Calculated properties

According to rev-vdW-DF2, hexagonal gold(I) cyanide (P6mm, hexagonal) has a median photon energy of the optical transitions of 4.176 eV.